crystal; space group; system; functional; result
Rb; Im-3m; -; LDA; "density of states within about 0.2 eV of the Fermi energy 0.895 states/eV per atom; average v_F 7.011 10⁵ m/s"
delta-TiH2; -; external pressure of 3 GPa; r2SCAN; "density of states within about 0.2 eV of the Fermi energy 0.544 states/eV per atom; average v_F 1.994 10⁵ m/s"
CsCl-type ZrRu; -; external pressure of 8 GPa; r2SCAN; "density of states within about 0.2 eV of the Fermi energy 0.257 states/eV per atom; average v_F 7.859 10⁵ m/s"
Al2 Ru1 Ta1; I4/mmm; -; revPBE; "density of states within about 0.2 eV of the Fermi energy 0.900 states/eV per atom; average v_F 4.370 10⁵ m/s"
hexagonal HfB2; -; external pressure of 7.5 GPa; PBE; "density of states within about 0.2 eV of the Fermi energy 0.098 states/eV per atom; unscreened plasma energy averaged over polarisation directions 4.803 eV; Drude plasma frequency for light polarized in the basal plane 4.883 eV; intraband plasma energy for polarisation parallel to the c axis 4.637 eV; direction-averaged resistivity scaling figure of merit (ρ_0λ) 21.19 10⁻¹⁶ Ω m²; basal-plane ρλ 20.56 10⁻¹⁶ Ω m²"
C1 N2 Nb1 Zr2; P-3m1; -; r2SCAN; "density of states within about 0.2 eV of the Fermi energy 0.304 states/eV per atom; unscreened plasma energy averaged over polarisation directions 5.971 eV; Drude plasma frequency for light polarized in the basal plane 6.041 eV; intraband plasma energy for polarisation parallel to the c axis 5.828 eV; direction-averaged resistivity scaling figure of merit (ρ_0λ) 10.48 10⁻¹⁶ Ω m²; basal-plane ρλ 9.679 10⁻¹⁶ Ω m²"
AlB2-type YB2; P6/mmm; -; LAK; "density of states within about 0.2 eV of the Fermi energy 0.272 states/eV per atom; average v_F 6.585 10⁵ m/s"
B32 LiAl; -; external pressure of 5 GPa; revPBE; "density of states within about 0.2 eV of the Fermi energy 0.161 states/eV per atom; average v_F 5.326 10⁵ m/s"
C1 Nb2 Si1; P-6m2; -; PBEsol; "density of states within about 0.2 eV of the Fermi energy 0.433 states/eV per atom; average v_F 3.145 10⁵ m/s; polycrystalline shear modulus in the Voigt-Reuss-Hill approximation 78.04 GPa; VRH-averaged elastic modulus E 209.0 GPa; single-crystal elastic constant C11 283.7 GPa; single-crystal elastic constant C12 220.7 GPa"
B1 NbC; -; +0.75% strain applied along the [001] axis; r2SCAN; "density of states within about 0.2 eV of the Fermi energy 0.356 states/eV per atom; average v_F 8.395 10⁵ m/s; unscreened plasma energy averaged over polarisation directions 7.632 eV; Drude plasma frequency for light polarized in the basal plane 7.652 eV; intraband plasma energy for polarisation parallel to the c axis 7.591 eV; direction-averaged resistivity scaling figure of merit (ρ_0λ) 7.182 10⁻¹⁶ Ω m²"
ordered MoAs0.5P0.5; P-6m2; lattice fixed to that of Ta2AsP; r2SCAN; "density of states within about 0.2 eV of the Fermi energy 0.465 states/eV per atom; average v_F 5.354 10⁵ m/s; unscreened plasma energy averaged over polarisation directions 4.891 eV; Drude plasma frequency for light polarized in the basal plane 4.495 eV; intraband plasma energy for polarisation parallel to the c axis 5.599 eV; direction-averaged resistivity scaling figure of merit (ρ_0λ) 12.28 10⁻¹⁶ Ω m²"
C2 Ti1 V1 Zr1; R3m; lattice fixed to that of TiTaVC2; PBEsol; "density of states within about 0.2 eV of the Fermi energy 0.581 states/eV per atom; unscreened plasma energy averaged over polarisation directions 3.769 eV; Drude plasma frequency for light polarized in the basal plane 4.053 eV; intraband plasma energy for polarisation parallel to the c axis 3.125 eV; direction-averaged resistivity scaling figure of merit (ρ_0λ) 11.62 10⁻¹⁶ Ω m²; basal-plane ρλ 9.989 10⁻¹⁶ Ω m²"